We ran LAK on Mg2BaAs2O8 in R-3 (remark: doubtful: it includes the strain energy of another functional's geometry) and found that its formation energy is -2.43 eV per atom.